Simulation summary

Calculations on Sr2AlSbS5 (Cmc21) with DFT-r2SCAN yield an energy spacing of the two uppermost valence bands of 0.05 eV. Calculations on KPdPaSe3 (Cmcm) with r2SCAN+rVV10 yield a m*_DOS (electrons) of 20 m₀, a NC (300 K) of 2.2e+21 cm^-3, an energy separation between the two lowest conduction bands of 0.00 eV, an effective hole mass of 1.7 m₀, a valence-band density-of-states effective mass of 3.1 m₀ and a Nv at 300 K of 1.4e+20 cm^-3. With r2SCAN+rVV10, we obtain for triclinic C18H16CoN6O2S2 (P-1) an opposite-spin valence band edge below the VBM of 0.43 eV and a CBM offset between the two spin channels of 0.51 eV. Calculations on Y8NiAu2 (C2/m) with DFT-r2SCAN yield an elastic tensor component C44 of 30.8 GPa, an elastic tensor component C55 of 11.8 GPa, an elastic tensor component C66 of 34.4 GPa, an elastic tensor component C15 of -3.2 GPa, an elastic tensor component C25 of 2.2 GPa and an elastic tensor component C35 of -9.7 GPa.